rev-vdW-DF2 on r2SCAN+rVV10 geometries predicts that one W atom on free-standing graphene with a single C vacancy whose 3 rim atoms are replaced by N (remark: not checked against measurements; leaving the opening costs more; a lower state that displaces an atom of the sheet isn't counted) has a barrier to cross the sheet from its most stable binding site of 3.04 eV. HSE06+rVV10 on r2SCAN+rVV10 geometries predicts that one Nb atom on free-standing graphene with a four-atom vacancy (one C plus its three nearest neighbours removed) whose 6 rim atoms each carry one H (remark: not checked against measurements; leaving the opening costs more; a lower state that displaces an atom of the sheet isn't counted) has a barrier to cross the sheet from its most stable binding site of 0.27 eV. r2SCAN+rVV10 gives one Mo atom on free-standing pristine monolayer 1H-MoSe2 (remark: not checked against measurements; assumes that the spin changes freely; a lower state that displaces an atom of the sheet isn't counted) a barrier to cross the sheet from its most stable binding site of 1.29 eV. rev-vdW-DF2 on r2SCAN+rVV10 geometries predicts that single Zn atom on freestanding 1H-WSe2 monolayer with one Se vacancy in the top Se layer (remark: not checked against measurements) has a barrier to cross the sheet from its most stable binding site of 4.09 eV. HSE06+rVV10 on r2SCAN+rVV10 geometries predicts that one Mo atom on suspended single-layer 1T-PtS2 with a closest-spaced pair of V_S, one per face (remark: not checked against measurements; the empty opening is metastable; assumes that the spin changes freely; leaving the opening costs more; a lower state that displaces an atom of the sheet isn't counted) has a barrier to cross the sheet from its most stable binding site of 1.48 eV. rev-vdW-DF2 on r2SCAN+rVV10 geometries predicts that lone Nb atom on a substrate-free pristine InSe single layer (remark: not checked against measurements; the highest hop lies on one face, not in the crossing; a lower state that displaces an atom of the sheet isn't counted) has a barrier to cross the sheet from its most stable binding site of 0.66 eV. HSE06+rVV10 on r2SCAN+rVV10 geometries predicts that one W atom on suspended single-layer 1T-TiS2 with a closest-spaced pair of V_S, one per face (remark: not checked against measurements; the empty opening is metastable; assumes that the spin changes freely; a lower state that displaces an atom of the sheet isn't counted) has a barrier to cross the sheet from its most stable binding site of 1.58 eV. r2SCAN+rVV10 gives lone Pd atom on a substrate-free pristine GaS single layer (remark: not checked against measurements) a barrier to cross the sheet from its most stable binding site of 1.52 eV. HSE06+rVV10 on r2SCAN+rVV10 geometries gives one Nb atom on defect-free freestanding single-layer 1T-TiS2 (remark: not checked against measurements; a lower state that displaces an atom of the sheet isn't counted) a barrier to cross the sheet from its most stable binding site of 1.50 eV. HSE06+rVV10 on r2SCAN+rVV10 geometries predicts that one Mo atom on free-standing monolayer 1T-SnS2 with one S vacancy in the upper face (remark: not checked against measurements; the highest hop lies on one face, not in the crossing) has a barrier to cross the sheet from its most stable binding site of 2.36 eV. RPBE on r2SCAN+rVV10 geometries predicts that one Al atom on suspended single-layer 1T-SnS2 with a closest-spaced pair of V_S, one per face (remark: not checked against measurements) has a barrier to cross the sheet from its most stable binding site of 1.73 eV. rev-vdW-DF2 on r2SCAN+rVV10 geometries predicts that isolated Hf atom on substrate-free single-layer h-BN with a 21.8° misorientation tilt boundary of pentagons and heptagons having homonuclear B-B bonds (remark: not checked against measurements; an electronic state is unsure) has a barrier to cross the sheet from its most stable binding site of 2.81 eV. HSE06+rVV10 on r2SCAN+rVV10 geometries predicts that one V atom on defect-free freestanding single-layer 1T-PtSe2 (remark: not checked against measurements) has a barrier to cross the sheet from its most stable binding site of 1.32 eV. rev-vdW-DF2 on r2SCAN+rVV10 geometries predicts that one Ru atom on free-standing monolayer 1T-SnS2 with one S vacancy in the upper face (remark: not checked against measurements) has a barrier to cross the sheet from its most stable binding site of 3.06 eV. HSE06+rVV10 on r2SCAN+rVV10 geometries predicts that one Au atom on free-standing pristine hexagonal bilayer SiO2 (remark: not checked against measurements) has a barrier to cross the sheet from its most stable binding site of 0.83 eV. RPBE on r2SCAN+rVV10 geometries predicts that one Hf atom on suspended single-layer 1T-PtSe2 with a closest-spaced pair of V_Se, one per face (remark: not checked against measurements; a lower state that displaces an atom of the sheet isn't counted) has a barrier to cross the sheet from its most stable binding site of 1.41 eV.